* ordered Mg0.5Zn0.5O [#187], -2% biaxial strain in the (0001) plane: CHGNet 0.3.0 (machine-learned potential) atomic volume 11 Å^3/atom